First-principles data

vdW-DF-C09 gives La2IrRu2Ni (space group C2/m) (remark: doubtful: it includes the strain energy of another functional's geometry) an energy of mixing from La2Ru3Ni and La2Ir3Ni in the R-3m structure of 1.442 meV/atom.